Computed values

Formula	Symmetry	Functional	Result
(110) BaHfSe$_3$ surface	Pnma	r²SCAN+rVV10	γ$_{surf}$ 0.7 J/m2
(201) AuBiLi$_2$ surface	Pnma	r²SCAN+D4	γ$_{surf}$ 0.6 J/m2
La$_4$LiMoO$_{12}$Re$_2$	P-1	HSE06 hybrid DFT	formation energy per atom -2.6 eV/atom
TaCoRu2	P4/mmm	r2SCAN meta-GGA	largest atomic magnetic moment 2.22 Bohr magnetons; μ$_{0M}$ 0.63 T; abs(P(E$_F$)) 56 %; ferromagnetic stabilization energy relative to the lowest competing magnetic order 5 meV per magnetic atom